Calculated properties

Q: What does LDA give for MnP-type ZrTe?
A: The formation energy per atom is -1.0 eV/atom.

Task: estimate the HSE06 result for a neutral Al vacancy (site 2 of 2) in Al₂InP₃ (No. 156) (24-atom cell) (remark: doubtful: the moment doesn't fit the electron count, so bands are partly filled on this k-mesh).
Answer: calculated widest gap in the density of states around E_F 1.132 eV, calculated occupied-unoccupied gap 0.000 eV, total magnetization of the cell 1.5 μB and maximum atom-resolved spin moment 0.246 μB

Task: estimate the PBE result for PtIrSi₂ (010) (No. 11) (7.1 Å film) (remark: doubtful: it includes the strain energy of another functional's geometry).
Answer: surface energy 1.9 J m⁻²

Task: estimate the PBEsol result for MoOSe (001) (No. 198) (5.6 Å film) (remark: doubtful: the cells may differ in a second way, such as a distortion that only some of them made, so their differences needn't come from the stated change).
Answer: surface energy -0.2 J m⁻²